benzotriazole adsorbed on bare Cu(111), undissociated, 1.14 molecules/nm² | r2SCAN+rVV10 | shortest bond from adsorbate N to surface Cu 2.07 Å | largest change in N-N bond length on adsorption 0.030 Å